DFT results

compound; symmetry; functional; result
monoclinic C7H13NO2S2; P2_1, no. 4; r²SCAN+rVV10; "electron effective mass along the b axis 4.0 m₀; m_e*[100] 5.1 m₀; electron effective mass perpendicular to the ab plane 16 m₀"
monoclinic Cu3S2Cl2; P2/m, no. 10; hybrid DFT (HSE06); largest sphere-integrated Cu moment magnitude 0.23 μ_B
hexagonal Zr5Bi; P-62m, no. 189; DFT (r2SCAN); "resistivity × MFP, worst axis 19.2 ×10⁻¹⁶ Ω m²; spin polarisation of the current 6 %"
hexagonal Ho2NiAs2; P6_3/mmc, no. 194; DFT (r2SCAN); "volume-specific absorption cross-section σ_abs/V of a small sphere in H₂O (400–700 nm) 14 μm²/μm³; volume-specific absorption cross-section σ_abs/V of a small sphere in H₂O (700–1350 nm) 5.3 μm²/μm³"